{"formula": "Br on Se's site in free-standing monolayer 1T-PtSe2", "xc": "HSE", "remark": "such sites, shapes and spins missed their lab check", "shortest Br–Pt interatomic distance at charge -1 [Å]": 2.53, "atomic charge of Br by Bader partitioning, total charge -1 [e]": -0.37}